DFT results

## Cl substituting for Co at the Σ9 (221)[1-10] symmetric tilt grain boundary in fluorite CoSi2, 0.79 solute atoms/nm²
RPBE results
remark: not checked against measurements
segregation energy from the same sort of site in bulk CoSi2 (negative if bound) (most stable site): -0.21 eV